Crystal	System	Method	Remark	Principal ¹⁴N hyperfine value (smallest in size) [MHz]	Principal ¹⁴N hyperfine value (middle in size) [MHz]	Principal ¹⁴N hyperfine value (largest in size) [MHz]	Core-polarization part of the isotropic ¹⁴N hyperfine coupling [MHz]
w-aluminium nitride	germanium at the aluminum position complexed with silicon at the aluminum position (Ge_Al–Si_Al), charge -1, spin 1/2, about Cs symmetry, nucleus: N with 1 Si at 1.68 Å and 2 Al at 1.84 Å, 2.62 Å from the atom with the most spin	HSE06	this charge is never the stable one	29.1	29.1	39.3	-2.90